* Cu3YBa2O8 (P4/mmm, no. 123), Cs_Ba, 1 in 4: DFT (PBE) substitution energy 5.29 eV
* LaAlO3 (Imma), Zr substituting for La, 1 in 8: DFT (PBEsol) substitution energy 3.37 eV
* Mo3TiC2N2 (P-3m1, no. 164), Se_C, 1 in 8: DFT (PBEsol) substitution energy 2.08 eV
* SnMg2SiO6 (R3, no. 146), Al_Si, 1 in 4: r2SCAN+D3(BJ) substitution energy 1.86 eV
* D022 TiAl3 (I4/mmm), Zr substituting for Ti, 1 in 9: SevenNet-l3i5 (machine-learned potential) substitution energy -0.14 eV
* Cu2ZnSnS4 (I-4), Li substituting for Zn, 1 in 4: DFT-LDA (remark: doubtful: it includes the strain energy of another functional's geometry) substitution energy -0.63 eV
* Ta2AgSb3 (P-4m2, no. 115), Mg_Ag, 1 in 4: DFT (PBEsol) substitution energy -0.32 eV
* Mo2Ta2S5Te3 (Cm, no. 8), P_S (site 3 of 5), 1 in 10: vdW-DF-C09 (remark: doubtful: it includes the strain energy of another functional's geometry) substitution energy 2.26 eV
* Ni3CoMoSi7 (R3m, no. 160), Ge_Si (site 5 of 7), 1 in 21: DFT (PBEsol) (remark: doubtful: it relaxed to a cell whose proportions differ from the given one's by over 8%) substitution energy 0.51 eV
* alpha-Ti (P63/mmc), Sc substituting for Ti, 1 in 36: PBE+rVV10L (remark: doubtful: it includes the strain energy of another functional's geometry) substitution energy 0.23 eV
* Al8As7Sb (C2, no. 5), Ga_Al (site 2 of 4), 1 in 16: DFT (PBEsol) substitution energy 0.20 eV
* Nb5C2N3 (Cm, no. 8), Hf_Nb (site 3 of 5), 1 in 15: DFT (r2SCAN) substitution energy 0.17 eV
* Al3GaInAs5 (R3m, no. 160), Ge_Al (site 3 of 3), 1 in 12: DFT (PBE) substitution energy 1.50 eV
* BiK3O3 (P213, no. 198), As_Bi, 1 in 4: DFT (PBEsol) substitution energy -1.31 eV
* AgCs2SbCl6 (I4/mmm, no. 139), S_Cl, 1 in 18: DFT (r2SCAN) (remark: doubtful: it includes the strain energy of another functional's geometry) substitution energy 1.97 eV
* GaInSb2 (P3m1, no. 156), Ge_Sb (site 5 of 6), 1 in 18: DFT-LDA (remark: doubtful) substitution energy 0.42 eV